Simulation summary

PBEsol predicts that the hcp Re(0001)/fcc Ir(111) interface (layers bottom-up, max. strain 0.7%, close-packed directions parallel) (remark: the same calculation in r2SCAN missed its lab check; an idealized interface) has a work of adhesion (between the lower Re and the upper Ir) of 6.46 J/m².
PBEsol gives the coincidence interface of RuAl(110) with Ti-terminated TiN(111) (commensurate 13:21 interface supercell, rotated 11.3°, TiN strained 1.7%/-1.2%) (remark: the same calculation in r2SCAN missed its lab check; an idealized interface) a work of adhesion of 4.80 J/m².
RPBE predicts that the bcc Mo(001) / Al-terminated CsCl-type NiAl(001) junction (listed from the bottom up, matched at 4:5 surface cells, strained by up to 0.8%, each crystal's close-packed rows turned from the last one's by 27°) (remark: the same calculation in r2SCAN missed its lab check; an idealized interface) has a work of adhesion (between the lower Mo and the upper NiAl) of 3.06 J/m².
RPBE predicts that the CsCl-type RuAl(110) / CsCl-type RhAl(110) junction (layers bottom-up, max. strain 0.1%, close-packed directions parallel) (remark: the same calculation in r2SCAN missed its lab check; an idealized interface) has a work of adhesion (between the lower RuAl and the upper RhAl) of 3.96 J/m².
r2SCAN predicts that the hcp/hcp interface with Ti(0001) ∥ Ru(0001) (lower crystal first, 13:16 ratio of surface cells, max. strain 1.1%, 14° between close-packed directions of adjacent crystals) (remark: this method missed its lab check; an idealized interface) has a work of adhesion (between the lower Ti and the upper Ru) of 5.00 J/m².
PBEsol predicts that the fcc Au (bottom) / fcc Ir (top) interface on (111) planes (lower crystal first, 12:13 ratio of surface cells, max. strain 1.5%, 16° between close-packed directions of adjacent crystals) (remark: the same calculation in r2SCAN missed its lab check; an idealized interface) has a work of adhesion (between the lower Au and the upper Ir) of 2.67 J/m².
r2SCAN gives the fcc Ir(111) / MnP-type PtSi(010) junction (listed from the bottom up, matched at 15:3 surface cells, strained by up to 2.9%, each crystal's close-packed rows turned from the last one's by 4°) (remark: this method missed its lab check; an idealized interface) a work of adhesion (between the lower Ir and the upper PtSi) of 3.65 J/m².
r2SCAN gives the fcc Al(111) / 7 atomic planes of Ti-terminated rock-salt TiN(111) / fcc Al(111) junction (listed from the bottom up, strained by up to 3.7%, close-packed rows parallel, the two leads twinned) (remark: this method missed its lab check; an idealized interface) a work of adhesion (between the TiN and the upper Al) of 4.18 J/m².
RPBE gives the Rh(111) (A1)/PtSi(010) (MnP prototype) heterojunction (lower crystal first, 16:3 ratio of surface cells, max. strain 2.2%, 8° between close-packed directions of adjacent crystals) (remark: the same calculation in r2SCAN missed its lab check; an idealized interface) a work of adhesion (between the lower Rh and the upper PtSi) of 2.85 J/m².
r2SCAN gives the N-terminated rock-salt TaN(111) / L12 Al3Sc(111) junction (lower crystal first, 13:4 ratio of surface cells, max. strain 1.6%, 14° between close-packed directions of adjacent crystals) (remark: this method missed its lab check; an idealized interface; a lower structure may exist) a work of adhesion (between the lower TaN and the upper Al3Sc) of 1.70 J/m².
r2SCAN gives the MnP-type NiSi(010) / 7 atomic planes of N-terminated rock-salt TiN(111) / MnP-type NiSi(010) junction (listed from the bottom up, matched at 4:15:4 surface cells, strained by up to 3.7%, each crystal's close-packed rows turned from the last one's by 5° then 5°) (remark: this method missed its lab check; an idealized interface) a work of adhesion (between the TiN and the upper NiSi) of 2.54 J/m².
RPBE predicts that the MnP-type NiSi(010) / 4 atomic planes of hcp Ti(0001) / MnP-type NiSi(010) junction (layers given from bottom to top, coincidence supercell of 1:4:1 surface cells, strain ≤ 3.4%, close-packed directions rotated by 13° then 13° from one crystal to the next) (remark: the same calculation in r2SCAN missed its lab check; an idealized interface; a layer is distorted or partly rebuilt) has a work of adhesion (between the Ti and the upper NiSi) of 3.87 J/m².
r2SCAN gives the Rh/TiN/Rh via interface, fcc Rh(111) on both sides, with 7 atomic planes of N-terminated rock-salt TiN(111) (bottom-up layer order, 9:7:9 surface meshes in the common cell, largest strain 1.2%, in-plane misorientation of close-packed rows 19° between layers 1 and 2 and 19° between layers 2 and 3, twinned electrodes) (remark: this method missed its lab check; an idealized interface; it has moments that may be an artifact) a work of adhesion (between the TiN and the upper Rh) of 2.00 J/m².
r2SCAN gives the coincidence interface of Cu(111) with C-terminated 3C-SiC(-1-1-1) (commensurate 13:9 interface supercell, rotated 13.9°, SiC strained -1.4%/-1.4%) (remark: this method missed its lab check; an idealized interface) a work of adhesion of 3.07 J/m².
RPBE gives the MnP-type NiSi(010) / C11b WSi2(110) junction (listed from the bottom up, matched at 5:8 surface cells, strained by up to 2.2%, each crystal's close-packed rows turned from the last one's by 2°) (remark: the same calculation in r2SCAN missed its lab check; an idealized interface) a work of adhesion (between the lower NiSi and the upper WSi2) of 2.72 J/m².
RPBE gives the L12 Al3Sc(111) / 4 atomic planes of bcc Ta(110) / L12 Al3Sc(111) junction (layers given from bottom to top, coincidence supercell of 4:15:4 surface cells, strain ≤ 4%, close-packed directions rotated by 22° then 22° from one crystal to the next, both leads in the same orientation) (remark: the same calculation in r2SCAN missed its lab check; an idealized interface) a work of adhesion (between the Ta and the upper Al3Sc) of 2.64 J/m².
r2SCAN predicts that the Al-terminated θ-CuAl2(110) / C54 TiSi2(001) junction (listed from the bottom up, strained by up to 1.4%, each crystal's close-packed rows turned from the last one's by 1°, with a the shortest axis and c the longest) (remark: this method missed its lab check; an idealized interface; it has moments that may be an artifact; a lower structure may exist) has a work of adhesion (between the lower CuAl2 and the upper TiSi2) of 2.58 J/m².
PBEsol gives the fcc Cu(111) / 7 atomic planes of N-terminated WC-type TaN(0001) / fcc Cu(111) junction (bottom-up layer order, 4:3:4 surface meshes in the common cell, largest strain 0.4%, in-plane misorientation of close-packed rows 30° between layers 1 and 2 and 30° between layers 2 and 3, twinned electrodes) (remark: the same calculation in r2SCAN missed its lab check; an idealized interface) a work of adhesion (between the TaN and the upper Cu) of 2.50 J/m².
RPBE gives the fcc Rh(111) / 6 atomic planes of Ta-terminated anti-CdI2-type Ta2N(0001) / fcc Rh(111) junction (layers given from bottom to top, coincidence supercell of 4:3:4 surface cells, strain ≤ 0.6%, close-packed directions rotated by 30° then 30° from one crystal to the next, both leads in the same orientation) (remark: the same calculation in r2SCAN missed its lab check; an idealized interface) a work of adhesion (between the Ta2N and the upper Rh) of 4.95 J/m².
r2SCAN predicts that the B1/fcc heterointerface with TaC(001) ∥ Cu(111) (lower crystal first, 5:9 ratio of surface cells, max. strain 1%, 16° between close-packed directions of adjacent crystals) (remark: this method missed its lab check; an idealized interface) has a work of adhesion (between the lower TaC and the upper Cu) of 1.91 J/m².
RPBE gives the coincidence interface of RhAl(110) with O-terminated α-quartz SiO2(0001) (matched at 10:6 surface cells, rotated by 0°, SiO2 strained by 0.9% and -1.1%) (remark: the same calculation in r2SCAN missed its lab check; an idealized interface; a lower structure may exist; the partner has distorted; the bare oxygen-rich face may have a lower form) a work of adhesion of 3.91 J/m² and a work of separation (each face keeping its interfacial atoms) of 4.15 J/m².
r2SCAN gives the bcc Mo(110) / 4 atomic planes of bcc Ta(110) / fcc Cu(111) junction (layers given from bottom to top, coincidence supercell of 7:7:9 surface cells, strain ≤ 3.9%, close-packed directions rotated by 0° then 6° from one crystal to the next) (remark: this method missed its lab check; an idealized interface) a work of adhesion (between the lower Mo and the Ta) of 5.94 J/m² and a work of adhesion (between the Ta and the upper Cu) of 3.64 J/m².
PBEsol predicts that the C11b MoSi2(110) / 4 atomic planes of hcp Ti(0001) / C11b MoSi2(110) junction (layers given from bottom to top, coincidence supercell of 3:7:3 surface cells, strain ≤ 0.6%, close-packed directions rotated by 19° then 19° from one crystal to the next) (remark: the same calculation in r2SCAN missed its lab check; an idealized interface) has a work of adhesion (between the Ti and the upper MoSi2) of 4.32 J/m².
PBEsol predicts that the fcc Cu(111) / Al2Mo-terminated R-3c Al5Mo(0001) junction (listed from the bottom up, matched at 4:1 surface cells, strained by up to 1.6%, each crystal's close-packed rows turned from the last one's by 28°) (remark: the same calculation in r2SCAN missed its lab check; an idealized interface) has a work of adhesion (between the lower Cu and the upper Al5Mo) of 3.12 J/m².